compound; case; method; result
gas-phase formation of MoH₄Cl and HCl from MoH₃Cl₂ and H₂ by protonolysis; -; ωB97X-D3(BJ); "reacting Mo-Cl bond length in reactant 1 2.22 Å; Mo–Cl Mayer bond order in the first reactant (reacting bond) 1.10; Mo Hirshfeld charge (first reactant) 0.53 e; H-H bond length (reacting bond, second reactant) 0.76 Å; Mayer bond order for the H-H bond of the second reactant that undergoes reaction 1.00"
product adduct in the gas-phase ligand-exchange reaction of MoH₂(O)Cl₂ with AlH₃ to give MoH₃(O)Cl and AlH₂Cl; S = 0; ωB97X-V; "length of the Mo–Cl bond that is cleaved in the reaction 4.34 Å; Mo-Cl Mayer bond order (bond broken by the reaction) 0.00; length of the Al–H bond that is cleaved in the reaction 3.62 Å; Al-H Mayer bond order (bond broken by the reaction) 0.00; r(Mo–H) for the bond made in the reaction 1.68 Å; Mayer bond order for the molybdenum–hydrogen bond established in the course of the reaction 0.88"